Simulation summary

Pt4Ti4Si3Ge in #215
functional: DFT (PBEsol)
electron effective mass m*: 0.54 m_e

BiSbSe2Te in #166, ultrathin sheet, 3L
functional: PBE+D3(BJ)
electron effective mass m*: 0.09 m_e

MnCd2S3 in #44
functional: DFT (PBE)
electron effective mass m*: 0.10 m_e

alpha-PbCsI3 in #221
functional: rSCAN
electron effective mass m*: 0.18 m_e

α-GeS
functional: DFT-LDA
electron effective mass m*: 0.25 m_e

Ga6TeS2Se3 in #150
functional: PBE+D3(BJ)
electron effective mass m*: 0.13 m_e

CrOCl in #59
functional: r2SCAN+rVV10
electron effective mass m*: 1.55 m_e

In2AlCu3O6 in #12
functional: PBE+D3
electron effective mass m*: 0.54 m_e

VLu2AsO8 in #119
functional: DFT (PBEsol)
electron effective mass m*: 2.10 m_e

TiZrPbSrO6 in #25
functional: mBJ
remark: doubtful
electron effective mass m*: 1.03 m_e

ordered Al0.5Ga0.5As in #8
functional: WC
electron effective mass m*: 0.07 m_e

ordered Bi2Se1.5S1.5 in #10
functional: vdW-DF-C09
electron effective mass m*: 0.13 m_e